Computed values

formula, system, method, remark, "log10(reaction probability per collision from the gas) at 300 °C, site blocking by the layer ignored"
Mo(C6H6)(CO)3* → Mo(cyclo[CCHCHCHCHCH])(CO)3* + H* on CO-precovered Mo(110) (9.1 CO/nm²), supercell area of 1.75 nm², harmonic transition-state theory on RPBE//rev-vdW-DF2, "the barrier may be too high, as the path starts above the reactants' lowest state; any barrier to entering the layer is left out; may be too fast, as any rise to the separated fragments isn't counted", -24.2